Calculated properties

BaAgAl2 (R-3m) | PET-OMat-S (machine-learned potential) | V/N: 27.3 A^3/atom
rhombohedral Ti3W3Au2 (R32, rhombohedral) | PBEsol (remark: doubtful) | electron-phonon resistivity at 300 K: 148.8 μΩ-cm